Calculations on Mg on Si's site next to Ti on Si's site in 4H-SiC (space group P63mc) (4H polytype, charge -1, spin 1/2, on the quasi-cubic site of Si and the quasi-cubic site of Si, about C1 symmetry, nucleus: Si with 4 C at 1.85 to 1.88 Å, 1.85 Å from the atom with the most spin) with r2SCAN on HSE06 geometries yield a net spin on the atom (in its Voronoi cell) of 0.000 electrons.

With DD-PBE0 on HSE06 geometries, we obtain for substitutional Ti on the Hf site (Ti$_{Hf}$) in HfSiO$_{4}$ (space group I4$_{1}$/amd, No. 141) (charge +1, spin 1/2, about C1 symmetry, nucleus: Si with 4 O at 1.61 to 1.67 Å, 1.67 Å from the atom with the most spin) a net spin on the atom (in its Voronoi cell) of -0.009 electrons.

With PBEsol on HSE06 geometries, we obtain for Sc on Hf's site next to W on Hf's site in monoclinic HfO2 (space group P21/c) (charge -1, spin 1, about C1 symmetry, nucleus: W with 7 O at 1.99 to 2.21 Å, part of the defect and with the most spin) a net spin on the atom (in its Voronoi cell) of 1.370 electrons.

Calculations on the In–Ni complex (In$_{Si}$–Ni$_{i}$) in Si (charge 0, spin 1/2, about Cs symmetry, nucleus: Si with 4 Si at 2.33 to 2.45 Å and 1 Ni at 2.37 Å, 2.37 Å from the atom with the most spin, mean of 2 alike) with PBEsol on HSE06 geometries yield a net spin on the atom (in its Voronoi cell) of 0.012 electrons.

Calculations on substitutional Te on the O site (Te$_{O}$) in low quartz (SiO$_{2}$) (charge +1, spin 1/2, about C1 symmetry, nucleus: Te with 2 Si at 2.45 to 2.47 Å, part of the defect and with the most spin) with r2SCAN on HSE06 geometries yield a net spin on the atom (in its Voronoi cell) of 0.750 electrons.

Calculations on Si on Ga's site next to a vacancy of Ga in zinc-blende GaAs (space group F-43m) (charge 0, spin 1, about C1 symmetry, nucleus: Si with 4 As at 2.36 to 2.40 Å, part of the defect, 6.11 Å from the atom with the most spin) with DD-PBE0 on HSE06 geometries (remark: the ground state is unsure) yield a net spin on the atom (in its Voronoi cell) of 0.010 electrons.

Calculations on Ga on C's site in C (space group Fd-3m) (charge 0, spin 1/2, about C3v symmetry, nucleus: C with 4 C at 1.49 to 1.56 Å, 1.49 Å from the atom with the most spin, mean of 3 alike) with r2SCAN on HSE06 geometries yield a net spin on the atom (in its Voronoi cell) of 0.011 electrons.

With DD-PBE0 on HSE06 geometries, we obtain for Si on Zr's site next to Ti on Zr's site in monoclinic ZrO2 (space group P21/c) (charge +1, spin 1/2, about C1 symmetry, nucleus: Ti with 6 O at 1.81 to 2.29 Å, part of the defect, 4.85 Å from the atom with the most spin) (remark: a lower, rearranged state exists) a net spin on the atom (in its Voronoi cell) of 0.000 electrons.